According to r²SCAN+SOC, VNiGe (P63/mmc) has an orbital moments (spins along c, V) of -0.005 μB.
At the r²SCAN+SOC level, Fe9ZnGe2 (I4/mmm) shows an orbital moments (spins along c, Zn) of -0.002 μB and an orbital moments (spins along a, Zn) of -0.002 μB.
According to r²SCAN+SOC, Na4FeI6F (F-43m) has an orbital moments (spins along c, Fe) of 0.108 μB, an orbital moments (spins along c, I) of 0.026 μB, an orbital moments (spins along a, Fe) of 0.108 μB and an orbital moments (spins along a, I) of 0.025 μB.
According to r²SCAN+SOC, CaCoCuGe2 (I-4m2) has an orbital moments (spins along [1 −1 0], Co) of 0.086 μB.
According to r²SCAN+SOC, Zn3MnSe4 (I-42m) has an orbital moments (spins along a, Mn) of 0.011 μB and an orbital moments (spins along [0 1 0.90], Mn) of 0.011 μB.
According to r²SCAN+SOC, NiRhPdPt (I-4m2) has an orbital moments (spins along a, Pd) of 0.018 μB and an orbital moments (spins along a, Pt) of 0.126 μB.
According to r²SCAN+SOC, KMnPO4·H2O (Pmn21) has an orbital moments (spins along b, Mn) of 0.002 μB and an orbital moments (spins along c, Mn) of 0.002 μB.
According to r²SCAN+SOC, CsMnSbCl6 (P312) has an orbital moments (spins along c, Mn) of 0.005 μB and an orbital moments (spins along [1 −1 0], Mn) of 0.005 μB.